Calculated properties

I4/mmm Sr₂ZnN₂(001)/Fd3̄m Si(100) interface
functional: r2SCAN+rVV10
shortest distance across: 1.73 Å
interface dipole: -3.57 eV

crystalline Mo₃VC₄ on an Al₂O₃ substrate, with 2 interfacial O atoms per nm²
functional: r2SCAN meta-GGA
remark: a learned potential made the glass; this method failed its lab check
effective work function: 4.207 eV

F-43m VFeSb(110) on I-42d SiO2(100)
functional: r2SCAN+rVV10
work of separation: 1.20 J/m²
shortest distance across: 1.79 Å
interface dipole: -0.77 eV

ZrO₂(001) (tetragonal zirconia structure)/La(001) interface
functional: r2SCAN+rVV10
remark: this method failed its lab check
work of separation: 1.76 J/m²
work of adhesion (at most twice the metal's surface energy): 1.68 J/m²
contact angle: 0 degrees

P-3m1 Co2AlSi2(0001) on I41/amd HfSiO4(100)
functional: r2SCAN+rVV10
remark: this method failed a lab check: work of separation
work of separation: 0.74 J/m²

HfO₂(001) (baddeleyite structure)/Hf(0001) interface
functional: r2SCAN+rVV10
spacing: 1.01 Å

ZrSeS on Sb2Te3
functional: r2SCAN+rVV10 with HSE06 band edges
electron barrier from the lower sheet into the upper: -0.243 eV

Zr₀.₇Er₀.₃O₁.₈₅/Si insulator-semiconductor interface
functional: dielectric-dependent PBE0
remark: a learned potential made the glass; this method failed its lab check; 4f levels left out
calculated insulator gap: 5.775 eV

Al-for-Si substitution at the TiSi₂(111)/Si(001) interface, TiSi₂ in the C54 phase, at a coverage of 0.56 × 10¹⁴ atoms cm⁻²
functional: r2SCAN meta-GGA
remark: the reference site may not be converged; an idealized interface; this method failed its lab check
segregation energy (from the interior of Si): -1.27 eV
segregation energy (from the interior of C54-TiSi2): -0.69 eV

RuO₂ contact on AlN(0001)
functional: r2SCAN with HSE06 band edges
remark: this method failed its lab check
electron barrier: 4.64 eV
hole barrier: 0.97 eV

Pm3̄m MgPd(110)/F4̄3m ZnSe(110) interface
functional: r2SCAN+rVV10
shortest distance across: 2.46 Å
interface dipole: -0.32 eV

Y3Si5 on AlN(000-1)
functional: r2SCAN meta-GGA
interface energy: 1.39 J/m²

I4̄2d CuPN₂(101)/I4̄2d CuAlTe₂(001) interface
functional: r2SCAN+rVV10
work of separation: 1.50 J/m²
shortest distance across: 1.77 Å
interface dipole: -0.41 eV

V3Mo on amorphous Al2O3
functional: r2SCAN with HSE06 band edges
remark: a learned potential made the glass; doubtful
hole barrier: 4.452 eV

In0.0625Ga0.9375As0.875P0.125/GaAs on GaAs(001)
functional: HSE06+SOC
electron barrier from the first layer into the second: 0.014 eV
hole barrier from the first layer into the second: -0.036 eV
calculated first layer's gap: 1.327 eV
calculated second layer's gap: 1.304 eV

VN(110) (rock salt structure)/Co(0001) interface
functional: r2SCAN+rVV10
work of separation: 3.34 J/m²
work of adhesion (at most twice the metal's surface energy): 3.34 J/m²
contact angle: 72 degrees
spacing: 1.79 Å